Calculated properties

ordered W₀.₅Mo₀.₅SSe, free-standing 2D crystal by r²SCAN+rVV10 (remark: doubtful) → ionization energy 5.6 eV
BN, free-standing 2D crystal, under an in-plane biaxial strain of +2% by DFT-PBE → ionization energy 5.9 eV
GeSSe, free-standing 2D crystal, under an in-plane biaxial strain of -3% by hybrid DFT (HSE06) (remark: doubtful: the result may owe much to the strain of another method's geometry) → ionization energy 5.8 eV
Bi₂SeTe₂, free-standing 2D crystal by DFT (r2SCAN) → ionization energy 5.6 eV
Ge2SSe, sheet, -1.2% biaxial strain in its plane by HSE06@PBE → ionization energy 4.7 eV
S₄SbScSn, free-standing 2D crystal by DFT-PBE (remark: doubtful) → ionization energy 5.4 eV
OSn, free-standing 2D crystal, under an in-plane biaxial strain of +1.2% by DFT (r2SCAN) → ionization energy 5.7 eV
S₂Se₂SnZr, free-standing 2D crystal, under an in-plane biaxial strain of +0.5% by DFT-PBE → ionization energy 6.3 eV